Simulation summary

Within PBEsol on rescaled r2SCAN geometries, the substitutional-interstitial Ta-N pair (Ta on the Mo site) in Mo (#229) (supercell of 108 sites, pair distance 3.55 Å, 2 shared host neighbours, N with 6 neighbouring Mo) (remark: not checked against measurements) is found to have an E$_b$ (positive if bound) of 0.039 eV.